DFT results

compound & space group & functional & result & measured \\
\hline
ScHfSb & P4/nmm & r2SCAN & density 8.37 g/cm³; cohesive energy 5.07 eV/atom; states at Fermi level 0.821 per eV per atom & - \\
NaBCl4 & I41/a & r2SCAN & density 1.93 g/cm³; cohesive energy 3.47 eV/atom & - \\
CsBaSb & P63/mmc & r2SCAN & density 5.10 g/cm³; energy above competing phases 25 meV/atom; cohesive energy 2.74 eV/atom & - \\
K2NbO3(OH) & Cm & r2SCAN & density 3.63 g/cm³; energy above competing phases 5 meV/atom; cohesive energy 5.00 eV/atom & - \\
CaZrH4 & P4/mmm & r2SCAN & density 3.53 g/cm³; cohesive energy 3.46 eV/atom; states at Fermi level 0.256 per eV per atom & - \\
AgScF6 & P21/c & r2SCAN+rVV10 & density 4.05 g/cm³; energy above competing phases 17 meV/atom; cohesive energy 4.30 eV/atom & - \\
Sr2TiGe2O8 & P4bm & r2SCAN & density 4.28 g/cm³; cohesive energy 5.63 eV/atom & - \\
SnBrF & Pnma & r2SCAN+rVV10 & density 4.93 g/cm³; energy above competing phases 20 meV/atom; cohesive energy 3.58 eV/atom & - \\
LiNi2FeO4 & Imma & r2SCAN+U & density 5.65 g/cm³; energy above competing phases 30 meV/atom & - \\
SrLa4Ti4O15 & P3c1 & r2SCAN & density 5.98 g/cm³; energy above competing phases 8 meV/atom; cohesive energy 6.89 eV/atom & - \\
NaSrCoH6 & F-43m & r2SCAN & density 3.09 g/cm³; cohesive energy 2.88 eV/atom & - \\
MoTc2Ge & P42/mmc & r2SCAN & density 10.45 g/cm³; cohesive energy 5.52 eV/atom; states at Fermi level 0.897 per eV per atom & - \\
Th(CN2)2 & I4/mmm & r2SCAN & density 5.50 g/cm³; cohesive energy 6.54 eV/atom & - \\
orthorhombic SrBi2Ta2O9 & Cmc21 & r2SCAN & density 8.66 g/cm³; energy above competing phases -19 meV/atom; cohesive energy 6.02 eV/atom & density 8.785 g/cm³ (orthorhombic layered perovskite, theoretical density from lattice constants) \\
LaRu2Al & R-3m & r2SCAN & density 8.29 g/cm³; cohesive energy 5.40 eV/atom; states at Fermi level 0.708 per eV per atom & - \\
ordered As2Te1.5S1.5 & P-1 & r2SCAN+rVV10 & density 4.77 g/cm³; cohesive energy 2.99 eV/atom & - \\